{"compound": "cubic Pt (platinum)", "space_group": "Fm-3m, No. 225", "system": "free-standing wire, 0.74 nm across and running along [110],, 8 atoms per repeat", "method": "PBEsol", "remark": "this method missed its lab check on elements' work functions", "work function [eV]": 5.54}